DFT (r2SCAN) gives polar orthorhombic HfO2 (space group Pca2_1) with 6.25% of the cations replaced by Sc and 3.12% of the anions replaced by H (unstressed, one Hf30Sc2O62H2 SQS, uniform polarization inversion, polar → tetragonal → reversed polar) (remark: not checked against measurements) a switching barrier of 79.3 meV per formula unit, an energy of the reversed state relative to the start, with the dopants left in place of 5.8 meV per formula unit and a spontaneous polarization (half the charge switched along c) of 49.9 μC/cm².
r2SCAN molecular dynamics predicts that a recoiling O atom in InGaZnO4 (layered, Ga/Zn-ordered structure, axes b < a < c, bonded to 2 Ga and 2 Zn, 182-atom cell at 0 K, kicked about 3° off the line of one of its bonds, towards that neighbour, 3° from pointing at a bonded neighbour, 82° from the c axis, on a line that passes 0.1 Å from the Ga atom 1.9 Å ahead, one trajectory after a recoil of 35.7 eV) (remark: may be off, as a trajectory didn't conserve energy well) has a kinetic energy of the struck atom (at 312.73 fs) of 0.08 eV, a kinetic energy of the struck atom (at 470.23 fs) of 0.07 eV and a kinetic energy of the struck atom (at 702.72 fs) of 0.03 eV.